Relaxed structures from a DFT study of these cases, among others:
- a bilayer of PtSSe (Se-Pt-S from the bottom) on PtSe2 in AbC AbC stacking; sites lettered from the bottom, anions in capitals, strained to a common lattice
- a bilayer of PtSSe (Se-Pt-S from the bottom) on PtSe2 in AbC BcA stacking; sites lettered from the bottom, anions in capitals, strained to a common lattice
- a bilayer of PtSSe (Se-Pt-S from the bottom) on PtSe2 midway between AbC AbC and AbC BcA stacking; sites lettered from the bottom, anions in capitals, strained to a common lattice
- a bilayer of PtSSe (Se-Pt-S from the bottom) on PtSe2 in AbC CaB stacking; sites lettered from the bottom, anions in capitals, strained to a common lattice
- a bilayer of PtSSe (Se-Pt-S from the bottom) on PtSe2 sliding from AbC AbC to AbC BcA stacking; sites lettered from the bottom, anions in capitals, strained to a common lattice
- a bilayer of PtSSe (Se-Pt-S from the bottom) on PtSe2 with its upper layer shifted 1/6 of the cell's long diagonal from AbC CaB stacking; sites lettered from the bottom, anions in capitals, strained to a common lattice
- a bilayer of PtSSe (Se-Pt-S from the bottom) on PtSe2 with its upper layer shifted 5/12 of the cell's long diagonal from AbC CaB stacking; sites lettered from the bottom, anions in capitals, strained to a common lattice
- a bilayer of PtSSe (Se-Pt-S from the bottom) on PtSe2 with its upper layer shifted 7/12 of the cell's long diagonal from AbC CaB stacking; sites lettered from the bottom, anions in capitals, strained to a common lattice

They can include metastable forms, forms that only their symmetry keeps from distorting, and reference structures, such as a clean host or a free molecule. Many lattices were held, and may come from another functional.

A free-standing sheet (2 Pt, 1 S and 3 Se atoms), relaxed in r2SCAN+rVV10:
6
Lattice="3.1573 -1.8229 0 3.1573 1.8229 0 0 0 23" pbc="T T F"
Se 0 0 6.971
Pt 2.105 0 8.321
Se 4.21 0 9.672
Se 4.21 0 13.493
Pt 0 0 14.822
S 2.105 0 16.029

A free-standing sheet (2 Pt, 1 S and 3 Se atoms), relaxed in r2SCAN+rVV10 with the layers' lateral shift held:
6
Lattice="3.1573 -1.8229 0 3.1573 1.8229 0 0 0 23" pbc="T T F"
Se 0.001 0 7.119
Pt 2.107 0 8.469
Se 4.207 0 9.819
Se 5.265 0 13.345
Pt 1.05 0 14.673
S 3.157 0 15.881

A free-standing sheet (2 Pt, 1 S and 3 Se atoms), relaxed in r2SCAN+rVV10:
6
Lattice="3.1573 -1.8229 0 3.1573 1.8229 0 0 0 23" pbc="T T F"
Se 0 0 7.397
Pt 2.105 0 8.753
Se 4.21 0 10.096
Se 0 0 13.069
Pt 2.105 0 14.39
S 4.21 0 15.603

A free-standing sheet (2 Pt, 1 S and 3 Se atoms), relaxed in r2SCAN+rVV10 with the layers' lateral shift held:
6
Lattice="3.1573 -1.8229 0 3.1573 1.8229 0 0 0 23" pbc="T T F"
Se 6.314 0 7.327
Pt 2.103 0 8.682
Se 4.212 0 10.027
Se 0.524 0 13.137
Pt 2.633 0 14.461
S 4.736 0 15.672

A free-standing sheet (2 Pt, 1 S and 3 Se atoms), relaxed in r2SCAN+rVV10 with the layers' lateral shift held:
6
Lattice="3.1573 -1.8229 0 3.1573 1.8229 0 0 0 23" pbc="T T F"
Se 0 0 7.268
Pt 2.103 0 8.62
Se 4.211 0 9.968
Se 1.051 0 13.196
Pt 3.159 0 14.523
S 5.262 0 15.732

A free-standing sheet (2 Pt, 1 S and 3 Se atoms), relaxed in r2SCAN+rVV10 with the layers' lateral shift held:
6
Lattice="3.1573 -1.8229 0 3.1573 1.8229 0 0 0 23" pbc="T T F"
Se 0 0 7.271
Pt 2.105 0 8.623
Se 4.21 0 9.971
Se 1.579 0 13.193
Pt 3.684 0 14.52
S 5.788 0 15.729

A free-standing sheet (2 Pt, 1 S and 3 Se atoms), relaxed in r2SCAN+rVV10:
6
Lattice="3.1573 -1.8229 0 3.1573 1.8229 0 0 0 23" pbc="T T F"
Se 0 0 7.29
Pt 2.105 0 8.642
Se 4.21 0 9.991
Se 2.105 0 13.173
Pt 4.21 0 14.501
S 0 0 15.709

A free-standing sheet (2 Pt, 1 S and 3 Se atoms), relaxed in r2SCAN+rVV10 with the layers' lateral shift held:
6
Lattice="3.1573 -1.8229 0 3.1573 1.8229 0 0 0 23" pbc="T T F"
Se 6.314 0 7.115
Pt 2.103 0 8.465
Se 4.212 0 9.815
Se 3.155 0 13.349
Pt 5.264 0 14.677
S 1.053 0 15.885

A free-standing sheet (2 Pt, 1 S and 3 Se atoms), relaxed in rev-vdW-DF2:
6
Lattice="3.1774 -1.8345 0 3.1774 1.8345 0 0 0 23" pbc="T T F"
Se 0 0 7.016
Pt 2.118 0 8.372
Se 4.237 0 9.73
Se 4.237 0 13.442
Pt 0 0 14.778
S 2.118 0 15.983

A free-standing sheet (2 Pt, 1 S and 3 Se atoms), relaxed in rev-vdW-DF2 with the layers' lateral shift held:
6
Lattice="3.1774 -1.8345 0 3.1774 1.8345 0 0 0 23" pbc="T T F"
Se 0.001 0 7.17
Pt 2.121 0 8.528
Se 4.233 0 9.884
Se 5.299 0 13.288
Pt 1.056 0 14.622
S 3.177 0 15.829

A free-standing sheet (2 Pt, 1 S and 3 Se atoms), relaxed in rev-vdW-DF2:
6
Lattice="3.1774 -1.8345 0 3.1774 1.8345 0 0 0 23" pbc="T T F"
Se 0 0 7.531
Pt 2.118 0 8.898
Se 4.237 0 10.243
Se 0 0 12.929
Pt 2.118 0 14.253
S 4.237 0 15.468

A free-standing sheet (2 Pt, 1 S and 3 Se atoms), relaxed in rev-vdW-DF2 with the layers' lateral shift held:
6
Lattice="3.1774 -1.8345 0 3.1774 1.8345 0 0 0 23" pbc="T T F"
Se 6.354 0 7.423
Pt 2.115 0 8.787
Se 4.241 0 10.136
Se 0.526 0 13.036
Pt 2.651 0 14.364
S 4.767 0 15.576

A free-standing sheet (2 Pt, 1 S and 3 Se atoms), relaxed in rev-vdW-DF2 with the layers' lateral shift held:
6
Lattice="3.1774 -1.8345 0 3.1774 1.8345 0 0 0 23" pbc="T T F"
Se -0.001 0 7.326
Pt 2.116 0 8.687
Se 4.239 0 10.04
Se 1.057 0 13.132
Pt 3.179 0 14.464
S 5.296 0 15.673

A free-standing sheet (2 Pt, 1 S and 3 Se atoms), relaxed in rev-vdW-DF2 with the layers' lateral shift held:
6
Lattice="3.1774 -1.8345 0 3.1774 1.8345 0 0 0 23" pbc="T T F"
Se 0 0 7.315
Pt 2.118 0 8.674
Se 4.237 0 10.029
Se 1.588 0 13.143
Pt 3.707 0 14.476
S 5.826 0 15.685

A free-standing sheet (2 Pt, 1 S and 3 Se atoms), relaxed in rev-vdW-DF2:
6
Lattice="3.1774 -1.8345 0 3.1774 1.8345 0 0 0 23" pbc="T T F"
Se 0 0 7.33
Pt 2.118 0 8.689
Se 4.237 0 10.045
Se 2.118 0 13.127
Pt 4.237 0 14.462
S 0 0 15.67

A free-standing sheet (2 Pt, 1 S and 3 Se atoms), relaxed in rev-vdW-DF2 with the layers' lateral shift held:
6
Lattice="3.1774 -1.8345 0 3.1774 1.8345 0 0 0 23" pbc="T T F"
Se -0.001 0 7.158
Pt 2.117 0 8.515
Se 4.239 0 9.872
Se 3.175 0 13.3
Pt 5.298 0 14.635
S 1.059 0 15.842

A free-standing sheet (2 Pt, 1 S and 3 Se atoms), relaxed in optB86b-vdW:
6
Lattice="3.1749 -1.833 0 3.1749 1.833 0 0 0 23" pbc="T T F"
Se 0 0 7.016
Pt 2.117 0 8.373
Se 4.233 0 9.732
Se 4.233 0 13.44
Pt 0 0 14.777
S 2.117 0 15.984

A free-standing sheet (2 Pt, 1 S and 3 Se atoms), relaxed in optB86b-vdW with the layers' lateral shift held:
6
Lattice="3.1749 -1.833 0 3.1749 1.833 0 0 0 23" pbc="T T F"
Se 0.001 0 7.168
Pt 2.119 0 8.527
Se 4.23 0 9.883
Se 5.295 0 13.289
Pt 1.055 0 14.623
S 3.174 0 15.831

A free-standing sheet (2 Pt, 1 S and 3 Se atoms), relaxed in optB86b-vdW:
6
Lattice="3.1749 -1.833 0 3.1749 1.833 0 0 0 23" pbc="T T F"
Se 0 0 7.522
Pt 2.117 0 8.89
Se 4.233 0 10.235
Se 0 0 12.937
Pt 2.117 0 14.261
S 4.233 0 15.477

A free-standing sheet (2 Pt, 1 S and 3 Se atoms), relaxed in optB86b-vdW with the layers' lateral shift held:
6
Lattice="3.1749 -1.833 0 3.1749 1.833 0 0 0 23" pbc="T T F"
Se 6.349 0 7.416
Pt 2.114 0 8.78
Se 4.237 0 10.131
Se 0.525 0 13.041
Pt 2.649 0 14.37
S 4.763 0 15.583

A free-standing sheet (2 Pt, 1 S and 3 Se atoms), relaxed in optB86b-vdW with the layers' lateral shift held:
6
Lattice="3.1749 -1.833 0 3.1749 1.833 0 0 0 23" pbc="T T F"
Se -0.001 0 7.323
Pt 2.115 0 8.684
Se 4.235 0 10.039
Se 1.056 0 13.133
Pt 3.177 0 14.466
S 5.292 0 15.676

A free-standing sheet (2 Pt, 1 S and 3 Se atoms), relaxed in optB86b-vdW with the layers' lateral shift held:
6
Lattice="3.1749 -1.833 0 3.1749 1.833 0 0 0 23" pbc="T T F"
Se 0 0 7.312
Pt 2.116 0 8.672
Se 4.234 0 10.029
Se 1.587 0 13.143
Pt 3.704 0 14.478
S 5.821 0 15.687

A free-standing sheet (2 Pt, 1 S and 3 Se atoms), relaxed in optB86b-vdW:
6
Lattice="3.1749 -1.833 0 3.1749 1.833 0 0 0 23" pbc="T T F"
Se 0 0 7.327
Pt 2.117 0 8.687
Se 4.233 0 10.044
Se 2.117 0 13.128
Pt 4.233 0 14.463
S 0 0 15.672

A free-standing sheet (2 Pt, 1 S and 3 Se atoms), relaxed in optB86b-vdW with the layers' lateral shift held:
6
Lattice="3.1749 -1.833 0 3.1749 1.833 0 0 0 23" pbc="T T F"
Se 6.349 0 7.154
Pt 2.115 0 8.513
Se 4.235 0 9.87
Se 3.173 0 13.302
Pt 5.293 0 14.638
S 1.059 0 15.845

A free-standing sheet (2 Pt, 1 S and 3 Se atoms), relaxed in LDA:
6
Lattice="3.149 -1.8181 0 3.149 1.8181 0 0 0 23" pbc="T T F"
Se 0 0 7.115
Pt 2.099 0 8.437
Se 4.199 0 9.76
Se 4.199 0 13.413
Pt 0 0 14.715
S 2.099 0 15.884

A free-standing sheet (2 Pt, 1 S and 3 Se atoms), relaxed in LDA with the layers' lateral shift held:
6
Lattice="3.149 -1.8181 0 3.149 1.8181 0 0 0 23" pbc="T T F"
Se 0 0 7.282
Pt 2.102 0 8.605
Se 4.196 0 9.927
Se 5.251 0 13.246
Pt 1.047 0 14.547
S 3.15 0 15.718

A free-standing sheet (2 Pt, 1 S and 3 Se atoms), relaxed in LDA:
6
Lattice="3.149 -1.8181 0 3.149 1.8181 0 0 0 23" pbc="T T F"
Se 0 0 7.736
Pt 2.099 0 9.073
Se 4.199 0 10.381
Se 0 0 12.791
Pt 2.099 0 14.08
S 4.199 0 15.263

A free-standing sheet (2 Pt, 1 S and 3 Se atoms), relaxed in LDA with the layers' lateral shift held:
6
Lattice="3.149 -1.8181 0 3.149 1.8181 0 0 0 23" pbc="T T F"
Se 6.297 0 7.604
Pt 2.095 0 8.936
Se 4.204 0 10.25
Se 0.52 0 12.923
Pt 2.629 0 14.217
S 4.724 0 15.395

A free-standing sheet (2 Pt, 1 S and 3 Se atoms), relaxed in LDA with the layers' lateral shift held:
6
Lattice="3.149 -1.8181 0 3.149 1.8181 0 0 0 23" pbc="T T F"
Se 6.297 0 7.465
Pt 2.097 0 8.791
Se 4.201 0 10.111
Se 1.047 0 13.061
Pt 3.151 0 14.361
S 5.249 0 15.535

A free-standing sheet (2 Pt, 1 S and 3 Se atoms), relaxed in LDA with the layers' lateral shift held:
6
Lattice="3.149 -1.8181 0 3.149 1.8181 0 0 0 23" pbc="T T F"
Se 0 0 7.438
Pt 2.099 0 8.764
Se 4.2 0 10.086
Se 1.574 0 13.087
Pt 3.674 0 14.389
S 5.774 0 15.561

A free-standing sheet (2 Pt, 1 S and 3 Se atoms), relaxed in LDA:
6
Lattice="3.149 -1.8181 0 3.149 1.8181 0 0 0 23" pbc="T T F"
Se 0 0 7.451
Pt 2.099 0 8.775
Se 4.199 0 10.099
Se 2.099 0 13.074
Pt 4.199 0 14.377
S 0 0 15.549

A free-standing sheet (2 Pt, 1 S and 3 Se atoms), relaxed in LDA with the layers' lateral shift held:
6
Lattice="3.149 -1.8181 0 3.149 1.8181 0 0 0 23" pbc="T T F"
Se 0 0 7.267
Pt 2.098 0 8.59
Se 4.2 0 9.913
Se 3.148 0 13.26
Pt 5.25 0 14.562
S 1.049 0 15.732

A free-standing sheet (2 Pt, 1 S and 3 Se atoms), relaxed in r2SCAN+rVV10 with the layers' lateral shift held:
6
Lattice="3.1573 -1.8229 0 3.1573 1.8229 0 0 0 23" pbc="T T F"
Se 3.157 1.822 7.199
Pt 2.104 -0.002 8.551
Se 4.211 0.003 9.899
Se 1.052 0.453 13.265
Pt 3.158 0.458 14.592
S 5.262 0.457 15.801
